Computed values

Ag2ZnSnSe2S2 (C2, #5) by r²SCAN+rVV10 -> density 5.35 g/cm³, energy above competing phases 42 meV/atom, cohesive energy 3.29 eV/atom
LuTa3O9 (P21) by r²SCAN -> density 9.06 g/cm³, cohesive energy 7.42 eV/atom